r²SCAN+rVV10 gives TlBaTaSe4 (P21/m) an electric field gradient Vzz at Tl of -1.94 ×10²¹ V/m², a ηQ(Tl) of 0.56, an electric field gradient Vzz at Ba of -5.16 ×10²¹ V/m², a ηQ(Ba) of 0.91, an unsigned quadrupole coupling constant (QCC) of Ba of 29.4 MHz and a highest nuclear quadrupole resonance frequency of barium of 16.6 MHz.
r²SCAN+rVV10 predicts that La4SnP2 (I-42d) has an electric field gradient Vzz at La of 9.30 ×10²¹ V/m², a ηQ(La) of 0.93, an unsigned quadrupole coupling constant (QCC) of La of 46.3 MHz, a highest nuclear quadrupole resonance frequency of lanthanum of 9.01 MHz, an electric field gradient Vzz at Sn of 0.26 ×10²¹ V/m² and a ηQ(Sn) of 0.00.
r²SCAN+rVV10 gives Pa2InSb3 (P-4m2) an electric field gradient Vzz at In of -19.2 ×10²¹ V/m², a ηQ(In) of 0.00, an unsigned quadrupole coupling constant (QCC) of In of 358 MHz and a highest nuclear quadrupole resonance frequency of indium of 59.7 MHz.
DFT-r2SCAN predicts that Na2LiP (P63/mmc) has an electric field gradient Vzz at Na of -0.40 ×10²¹ V/m², a ηQ(Na) of 0.00, an unsigned quadrupole coupling constant (QCC) of Na of 1.02 MHz, a highest nuclear quadrupole resonance frequency of sodium of 0.508 MHz, an electric field gradient Vzz at Li of 0.31 ×10²¹ V/m² and a ηQ(Li) of 0.00.
DFT-r2SCAN gives CsHS2O6F2 (C2/c) an electric field gradient Vzz at Cs of -2.26 ×10²¹ V/m², a ηQ(Cs) of 0.85, an unsigned quadrupole coupling constant (QCC) of Cs of 0.187 MHz, a highest nuclear quadrupole resonance frequency of cesium of 0.037 MHz, an electric field gradient Vzz at H of 0.54 ×10²¹ V/m² and a ηQ(H) of 0.72.
DFT-r2SCAN gives Pa2PN5 (C2/c) an electric field gradient Vzz at P of 1.10 ×10²¹ V/m² and a ηQ(P) of 0.85.
DFT-r2SCAN gives Y2PdGe3 (P6/mmm) an electric field gradient Vzz at Pd of 3.35 ×10²¹ V/m², a ηQ(Pd) of 0.00, an unsigned quadrupole coupling constant (QCC) of Pd of 53.4 MHz, a highest nuclear quadrupole resonance frequency of palladium of 16.0 MHz, an electric field gradient Vzz at Ge of 6.70 ×10²¹ V/m² and a ηQ(Ge) of 0.27.
r²SCAN+rVV10 gives BaCu2GeSe4 (P3121) an electric field gradient Vzz at Ba of 6.24 ×10²¹ V/m², a ηQ(Ba) of 0.19, an unsigned quadrupole coupling constant (QCC) of Ba of 35.6 MHz, a highest nuclear quadrupole resonance frequency of barium of 17.9 MHz, an electric field gradient Vzz at Cu of -1.63 ×10²¹ V/m² and a ηQ(Cu) of 0.71.